First-principles data

Task: estimate the HISS result for an O vacancy with added N near the interface of amorphous SiO2 on amorphous InGaZnO4 (1.2 Å into the amorphous InGaZnO4 from interface 2) (remark: one site in one model; includes a wider rearrangement of the stack; not checked against measurements).
Answer: binding energy of N relative to a free N atom (positive if bound), charge state +1 before and after binding 2.94 eV